| Formula | Case | Method | Remark | Result |
|---|---|---|---|---|
| [RuOF4(HF)] in aqueous solution | distorted octahedral, triplet | ωB97M-V/SMD//B3LYP-D4 with no outer waters | - | HOMO energy -12.017 eV; LUMO energy (may be a diffuse state) -3.882 eV; continuum solvation energy -36.1 kJ/mol; dipole moment 2.57 D |
| Pca2_1 Hf0.5Zr0.5O2 (011) slab in vacuum (3 cation layers) | polar axis c, Hf and Zr in alternate planes, bare, faces named by its polarization as cut | PBEsol on r2SCAN+rVV10 geometries | not checked against measurements; the film left that phase as it relaxed, and what it became depends on the search | excess energy per surface area (mean of both faces, relative to the crystal) 1.397 J/m²; energy relative to the bulk monoclinic (P21/c) phase 1144.8 meV per cation; vacuum level at the polarization's positive face minus that at its negative face -1.31 eV |